Computed values

S migration along the Σ5 (310)[001] symmetric tilt grain boundary in fcc Au | RPBE (remark: the same calculation in r2SCAN missed its lab check) | migration energy of the S–vacancy pair on Au sites along [001]: 0.39 eV | E_m of the S interstitial/interstitialcy along [001]: 0.24 eV | E_m of the S interstitial/interstitialcy along [13̄0]: 0.54 eV